Simulation summary

According to LC-ωPBE, Ag2GeSeTe2 [Cmc21] has a calculated bandgap of 5.1 eV. According to SCAN, a substitutional Co impurity at the Si site in C40 CrSi2 (on 1 of 18 sublattice sites) (remark: doubtful: it includes the strain energy of another functional's geometry) has a ΔE_sub of 0.6 eV.